HfTiCu(110) surface (P4/nmm, no. 129), film 10.8 angstroms in thickness by PBEsol → work function 3.99 eV
MgGa(11-20) surface (P-6m2, no. 187), film 6.3 angstroms in thickness by r2SCAN → work function 3.45 eV
Cd<sub>4</sub>S<sub>3</sub>Se(010) surface (C2/m, no. 12), film 5.8 angstroms in thickness by PBEsol → work function 4.99 eV
La<sub>3</sub>ZnN(11-20) surface (R-3c, no. 167), film 7.0 angstroms in thickness by PBEsol → work function 2.32 eV
Cr6Rh5Pt (Immm), (001) surface, 5.6 Å film by v2-sregTM (remark: doubtful) → work function 4.82 eV
SrLa4Se5 (I4/mmm), (100) surface, 8.5 Å film by r2SCAN → work function 2.24 eV
Ta2MoN3 (Pmc21), (110) surface, 8.2 Å film by PBEsol → work function 3.88 eV
HfFeB<sub>4</sub>(110) surface (Cmmm, no. 65), film 11.1 angstroms in thickness by r2SCAN → work function 5.39 eV
TiVO<sub>4</sub>(100) surface (Pmma, no. 51), film 3.8 angstroms in thickness by PBEsol (remark: doubtful) → work function 4.79 eV
NbW<sub>2</sub>Mo<sub>4</sub>(110) surface (Fmmm, no. 69), film 3.9 angstroms in thickness by LDA → work function 4.09 eV
MoAl(100) surface (P4/nmm, no. 129), film 6.4 angstroms in thickness by HSEsol → work function 3.92 eV
TaNiSi(100) surface (Pnma, no. 62), film 12.3 angstroms in thickness by HSE06 → work function 4.87 eV